DFT results

compound & case & functional & remark & result \\
\hline
hexagonal wurtzite Al$_{0.75}$Sc$_{0.25}$N having Mg on 12.5% of its cation sites and compensating vacancies on 4.17% of its N sites & zero stress, single Al$_{30}$Sc$_{12}$Mg$_6$N$_{46}$ SQS, monodomain state & PBEsol & the same calculation in r2SCAN+rVV10 missed its lab check & piezoelectric charge constant d33 31.9 pm/V; piezoelectric charge constant d31 -11.0 pm/V; piezoelectric charge constant d15 -2.8 pm/V; clamped-film piezoelectric coefficient d33,f along c 16.62 pm/V \\
wurtzite Al0.67Sc0.33N with Hf on 2.08% of the cation sites and C on 2.08% of the anion sites & stress-free, one quasi-random Al31Sc16HfCN47 cell, single domain & PBEsol & the same calculation in r2SCAN+rVV10 missed its lab check & piezoelectric charge constant d33 36.7 pm/V; piezoelectric charge constant d31 -12.7 pm/V; piezoelectric charge constant d15 -2.1 pm/V; clamped-film piezoelectric coefficient d33,f along c 17.22 pm/V \\
wurtzite AlN with Dy on 8.33% of the cation sites & stress-free, one quasi-random Al44Dy4N48 cell, single domain & r2SCAN & the same calculation in r2SCAN+rVV10 missed its lab check & piezoelectric charge constant d33 6.8 pm/V; piezoelectric charge constant d31 -2.8 pm/V; piezoelectric charge constant d15 -2.9 pm/V; clamped-film piezoelectric coefficient d33,f along c 4.84 pm/V \\
wurtzite GaN doped with 8.33% In on the cation sites & zero stress, single Ga$_{44}$In$_4$N$_{48}$ SQS, monodomain state & HSE06 & the same calculation in r2SCAN+rVV10 missed its lab check & piezoelectric charge constant d33 2.9 pm/V; piezoelectric charge constant d31 -1.5 pm/V; piezoelectric charge constant d15 -3.2 pm/V; clamped-film piezoelectric coefficient d33,f along c 2.14 pm/V \\
wurtzite AlN with Si on 12.5% of the cation sites and compensating vacancies on 4.17% of the cation sites & stress-free, one quasi-random Al40Si6N48 cell, single domain & r2SCAN+rVV10 & this method missed its lab check & piezoelectric charge constant d33 5.3 pm/V; piezoelectric charge constant d31 -2.1 pm/V; piezoelectric charge constant d15 -2.7 pm/V; clamped-film piezoelectric coefficient d33,f along c 4.14 pm/V \\
Ca-Sn co-doped wurtzite AlN with 4.17% Ca and 4.17% Sn on the cation sites & zero stress, single Al$_{44}$Ca$_2$Sn$_2$N$_{48}$ SQS, monodomain state & PBEsol & the same calculation in r2SCAN+rVV10 missed its lab check & piezoelectric charge constant d33 7.0 pm/V; piezoelectric charge constant d31 -2.9 pm/V; piezoelectric charge constant d15 -3.7 pm/V; clamped-film piezoelectric coefficient d33,f along c 5.03 pm/V \\
w-AlN:(Hf,C) with Hf substituting 2.08% of cations and C substituting 2.08% of anions & zero stress, single Al$_{47}$HfCN$_{47}$ SQS, monodomain state & PBEsol & the same calculation in r2SCAN+rVV10 missed its lab check & piezoelectric charge constant d33 7.2 pm/V; piezoelectric charge constant d31 -2.9 pm/V; piezoelectric charge constant d15 -2.9 pm/V; clamped-film piezoelectric coefficient d33,f along c 5.40 pm/V \\
V/N co-substituted polar orthorhombic Hf$_{0.5}$Zr$_{0.5}$O$_2$, V at 12.5% of the cation sublattice and N at 6.25% of the anion sublattice & stress-free, one Hf$_{14}$Zr$_{14}$V$_4$O$_{60}$N$_4$ SQS, monodomain, 1 = long axis, 3 = polarization direction with fluorite as the nonpolar reference & r2SCAN+rVV10 & not checked against measurements; uncertain, as one strain is very soft & piezoelectric charge constant d33 -3.0 pm/V; piezoelectric charge constant d31 -11.1 pm/V; piezoelectric charge constant d32 -1.5 pm/V; piezoelectric charge constant d15 -12.5 pm/V; piezoelectric charge constant d24 7.3 pm/V \\
O-deficient orthorhombic Pca2_1 Hf$_{0.75}$Zr$_{0.25}$O$_2$ with uncompensated vacancies on 4.69% of the O sites & stress-free, one Hf$_{24}$Zr$_8$O$_{61}$ SQS, monodomain, 1 = long axis, 3 = polarization direction with fluorite as the nonpolar reference & LDA & not checked against measurements & piezoelectric charge constant d33 -4.5 pm/V; piezoelectric charge constant d31 -0.1 pm/V; piezoelectric charge constant d32 -1.9 pm/V; piezoelectric charge constant d15 -1.1 pm/V; piezoelectric charge constant d24 8.0 pm/V; clamped-film piezoelectric coefficient d33,f along c -5.29 pm/V \\
polar orthorhombic (Pca21) Hf0.5Zr0.5O2 with Sn on 6.25% of the cation sites and uncompensated vacancies on 1.56% of the O sites & stress-free, one quasi-random Hf15Zr15Sn2O63 cell, single domain, axis 1 the long one and 3 along the polarization as counted from fluorite & HSE06 & not checked against measurements & piezoelectric charge constant d33 -1.6 pm/V; piezoelectric charge constant d31 -6.8 pm/V; piezoelectric charge constant d32 -2.1 pm/V; piezoelectric charge constant d15 -5.7 pm/V; piezoelectric charge constant d24 6.0 pm/V; clamped-film piezoelectric coefficient d33,f along c -3.67 pm/V \\
polar orthorhombic (Pca21) Hf$_{0.5}$Zr$_{0.5}$O$_2$ with Gd on 6.25% of the cation sites and compensating vacancies on 1.56% of the O sites & stress-free, one Hf$_{15}$Zr$_{15}$Gd$_2$O$_{63}$ SQS, monodomain, 1 = long axis, 3 = polarization direction with fluorite as the nonpolar reference & LDA & not checked against measurements & piezoelectric charge constant d33 -3.3 pm/V; piezoelectric charge constant d31 -0.2 pm/V; piezoelectric charge constant d32 -2.8 pm/V; piezoelectric charge constant d15 -1.3 pm/V; piezoelectric charge constant d24 8.5 pm/V; clamped-film piezoelectric coefficient d33,f along c -4.36 pm/V \\
wurtzite AlN with Ca on 8.33% of the cation sites and Sn on 8.33% of the cation sites & stress-free, one quasi-random Al40Ca4Sn4N48 cell, single domain & HSE06 & the same calculation in r2SCAN+rVV10 missed its lab check & piezoelectric charge constant d33 6.9 pm/V; piezoelectric charge constant d31 -2.9 pm/V; piezoelectric charge constant d15 -3.8 pm/V; clamped-film piezoelectric coefficient d33,f along c 4.81 pm/V \\
wurtzite GaN doped with 16.7% La on the cation sites & zero stress, single Ga$_{40}$La$_8$N$_{48}$ SQS, monodomain state & LDA & the same calculation in r2SCAN+rVV10 missed its lab check & piezoelectric charge constant d33 5.9 pm/V; piezoelectric charge constant d31 -3.1 pm/V; piezoelectric charge constant d15 -7.6 pm/V; clamped-film piezoelectric coefficient d33,f along c 3.60 pm/V \\
wurtzite GaN doped with 25% In on the cation sites & zero stress, single Ga$_{36}$In$_{12}$N$_{48}$ SQS, monodomain state & r2SCAN & the same calculation in r2SCAN+rVV10 missed its lab check & piezoelectric charge constant d33 3.7 pm/V; piezoelectric charge constant d31 -1.9 pm/V; piezoelectric charge constant d15 -3.9 pm/V; clamped-film piezoelectric coefficient d33,f along c 2.60 pm/V \\
wurtzite Al$_{0.83}$Sc$_{0.17}$N doped with 2.08% La on the cation sites & zero stress, single Al$_{39}$Sc$_8$LaN$_{48}$ SQS, monodomain state & HSE06 & the same calculation in r2SCAN+rVV10 missed its lab check & piezoelectric charge constant d33 10.8 pm/V; piezoelectric charge constant d31 -4.2 pm/V; piezoelectric charge constant d15 -3.4 pm/V; clamped-film piezoelectric coefficient d33,f along c 7.05 pm/V \\
polar orthorhombic (Pca21) Hf0.5Zr0.5O2 with Al on 12.5% of the cation sites and F on 6.25% of the anion sites & stress-free, one quasi-random Hf14Zr14Al4O60F4 cell, single domain, axis 1 the long one and 3 along the polarization as counted from fluorite & LDA & not checked against measurements; a more distorted form of the stress-free polar phase is lower; uncertain, as one strain is very soft & piezoelectric charge constant d33 -2.5 pm/V; piezoelectric charge constant d31 -4.2 pm/V; piezoelectric charge constant d32 -1.9 pm/V; piezoelectric charge constant d15 -6.6 pm/V; piezoelectric charge constant d24 8.5 pm/V \\
w-AlN:B with B at 8.33% of cation sites, located in every other (0001) cation plane & Al$_{44}$B$_4$N$_{48}$ supercell, zero stress, monodomain & PBEsol & the same calculation in r2SCAN+rVV10 missed its lab check & piezoelectric charge constant d33 5.6 pm/V; piezoelectric charge constant d31 -2.3 pm/V; piezoelectric charge constant d15 -2.3 pm/V; clamped-film piezoelectric coefficient d33,f along c 4.22 pm/V \\
gallium-doped wurtzite ZnO (4.17% of the cation sites) with 2.08% compensating cation vacancies & zero stress, single Zn$_{45}$Ga$_2$O$_{48}$ SQS, monodomain state & LDA & the same calculation in r2SCAN+rVV10 missed its lab check & piezoelectric charge constant d33 12.4 pm/V; piezoelectric charge constant d31 -6.5 pm/V; piezoelectric charge constant d15 -13.8 pm/V; clamped-film piezoelectric coefficient d33,f along c 5.74 pm/V \\
Zn-Si co-doped wurtzite Al$_{0.67}$Sc$_{0.33}$N with 4.17% Zn and 4.17% Si on the cation sites & zero stress, single Al$_{28}$Sc$_{16}$Si$_2$Zn$_2$N$_{48}$ SQS, monodomain state & r2SCAN & the same calculation in r2SCAN+rVV10 missed its lab check & piezoelectric charge constant d33 20.1 pm/V; piezoelectric charge constant d31 -7.3 pm/V; piezoelectric charge constant d15 -2.6 pm/V; clamped-film piezoelectric coefficient d33,f along c 11.09 pm/V \\
lanthanum-doped wurtzite Zn$_{0.67}$Mg$_{0.33}$O (8.33% of the cation sites) with 4.17% compensating cation vacancies & zero stress, single Zn$_{26}$Mg$_{16}$La$_4$O$_{48}$ SQS, monodomain state & r2SCAN+rVV10 & this method missed its lab check & piezoelectric charge constant d33 19.6 pm/V; piezoelectric charge constant d31 -9.4 pm/V; piezoelectric charge constant d15 -24.7 pm/V; clamped-film piezoelectric coefficient d33,f along c 8.98 pm/V \\
polar orthorhombic (Pca21) ZrO$_2$ with Lu on 6.25% of the cation sites and compensating vacancies on 1.56% of the O sites & stress-free, one Zr$_{30}$Lu$_2$O$_{63}$ SQS, monodomain, 1 = long axis, 3 = polarization direction with fluorite as the nonpolar reference & PBEsol & not checked against measurements & piezoelectric charge constant d33 -2.2 pm/V; piezoelectric charge constant d31 -1.4 pm/V; piezoelectric charge constant d32 -3.1 pm/V; piezoelectric charge constant d15 -2.5 pm/V; piezoelectric charge constant d24 9.9 pm/V; clamped-film piezoelectric coefficient d33,f along c -3.69 pm/V \\
wurtzite AlN doped with 37.5% Sc on the cation sites & zero stress, single Al$_{30}$Sc$_{18}$N$_{48}$ SQS, monodomain state & LDA & - & piezoelectric charge constant d33 47.1 pm/V; piezoelectric charge constant d31 -16.5 pm/V; piezoelectric charge constant d15 -2.4 pm/V; clamped-film piezoelectric coefficient d33,f along c 18.22 pm/V \\
polar orthorhombic (Pca21) HfO2 with Gd on 6.25% of the cation sites and compensating vacancies on 1.56% of the O sites & stress-free, one quasi-random Hf30Gd2O63 cell, single domain, axis 1 the long one and 3 along the polarization as counted from fluorite & r2SCAN+rVV10 & not checked against measurements & piezoelectric charge constant d33 -2.4 pm/V; piezoelectric charge constant d31 -2.1 pm/V; piezoelectric charge constant d32 -2.1 pm/V; piezoelectric charge constant d15 -2.4 pm/V; piezoelectric charge constant d24 6.6 pm/V; clamped-film piezoelectric coefficient d33,f along c -3.72 pm/V \\
Be-Hf co-doped wurtzite GaN with 12.5% Be and 12.5% Hf on the cation sites & zero stress, single Ga$_{36}$Be$_6$Hf$_6$N$_{48}$ SQS, monodomain state & r2SCAN+rVV10 & this method missed its lab check & piezoelectric charge constant d33 9.0 pm/V; piezoelectric charge constant d31 -3.6 pm/V; piezoelectric charge constant d15 -2.5 pm/V; clamped-film piezoelectric coefficient d33,f along c 6.00 pm/V \\
wurtzite AlN with B on 20.8% of the cation sites & stress-free, one quasi-random Al38B10N48 cell, single domain & LDA & the same calculation in r2SCAN+rVV10 missed its lab check & piezoelectric charge constant d33 4.4 pm/V; piezoelectric charge constant d31 -1.8 pm/V; piezoelectric charge constant d15 -1.8 pm/V; clamped-film piezoelectric coefficient d33,f along c 3.26 pm/V \\
polar orthorhombic (Pca21) ZrO$_2$ with Mg on 9.38% of the cation sites and compensating vacancies on 4.69% of the O sites & stress-free, one Zr$_{29}$Mg$_3$O$_{61}$ SQS, monodomain, 1 = long axis, 3 = polarization direction with fluorite as the nonpolar reference & r2SCAN & not checked against measurements; a more distorted form of the stress-free polar phase is lower; functionals disagree widely & piezoelectric charge constant d33 -0.3 pm/V; clamped-film piezoelectric coefficient d33,f along c -1.09 pm/V \\
polar orthorhombic (Pca21) HfO2 with La on 6.25% of the cation sites, Ce on 3.12% of the cation sites and compensating vacancies on 1.56% of the O sites & stress-free, one quasi-random Hf29La2CeO63 cell, single domain, axis 1 the long one and 3 along the polarization as counted from fluorite & HSE06 & not checked against measurements & piezoelectric charge constant d33 -2.2 pm/V; piezoelectric charge constant d31 -4.2 pm/V; piezoelectric charge constant d32 -1.5 pm/V; piezoelectric charge constant d15 -4.8 pm/V; piezoelectric charge constant d24 5.6 pm/V; clamped-film piezoelectric coefficient d33,f along c -3.76 pm/V \\
Pca21-phase ZrO$_2$ with Mo on 12.5% and vacancies on 6.25% of the cation sites, the vacancies compensating the dopant charge & stress-free, one Zr$_{26}$Mo$_4$O$_{64}$ SQS, monodomain, 1 = long axis, 3 = polarization direction with fluorite as the nonpolar reference & HSE06 & not checked against measurements; the polar phase is strongly distorted; uncertain, as one strain is very soft; functionals disagree widely & piezoelectric charge constant d33 1.5 pm/V \\
polar orthorhombic HfO$_2$ containing Ce on 12.5% of the cation sites in a planar arrangement, adjacent cation planes normal to the a axis being filled in turn & stress-free Hf$_{28}$Ce$_4$O$_{64}$ cell, monodomain, 1 = long axis, 3 = polarization direction with fluorite as the nonpolar reference & LDA & not checked against measurements & piezoelectric charge constant d33 -4.2 pm/V; piezoelectric charge constant d31 -0.9 pm/V; piezoelectric charge constant d32 -2.2 pm/V; piezoelectric charge constant d15 -1.2 pm/V; piezoelectric charge constant d24 7.9 pm/V; clamped-film piezoelectric coefficient d33,f along c -5.32 pm/V \\
polar orthorhombic (Pca21) HfO$_2$ with Cd on 6.25% of the cation sites and compensating vacancies on 3.12% of the O sites & stress-free, one Hf$_{30}$Cd$_2$O$_{62}$ SQS, monodomain, 1 = long axis, 3 = polarization direction with fluorite as the nonpolar reference & LDA & not checked against measurements & piezoelectric charge constant d33 -2.1 pm/V; piezoelectric charge constant d31 -0.6 pm/V; piezoelectric charge constant d32 -2.4 pm/V; piezoelectric charge constant d15 -0.6 pm/V; piezoelectric charge constant d24 6.9 pm/V; clamped-film piezoelectric coefficient d33,f along c -3.20 pm/V \\
wurtzite GaN with La on 4.17% of the cation sites & stress-free, one quasi-random Ga46La2N48 cell, single domain & LDA & the same calculation in r2SCAN+rVV10 missed its lab check & piezoelectric charge constant d33 3.4 pm/V; piezoelectric charge constant d31 -1.8 pm/V; piezoelectric charge constant d15 -4.5 pm/V; clamped-film piezoelectric coefficient d33,f along c 2.41 pm/V \\
wz-GaN with Sc on 50% of all cation sites, added plane by plane to adjacent (0001) layers & Ga$_{24}$Sc$_{24}$N$_{48}$ supercell, zero stress, monodomain & LDA & the same calculation in r2SCAN+rVV10 missed its lab check & piezoelectric charge constant d33 9.6 pm/V; piezoelectric charge constant d31 -4.1 pm/V; piezoelectric charge constant d15 -5.8 pm/V; clamped-film piezoelectric coefficient d33,f along c 5.35 pm/V \\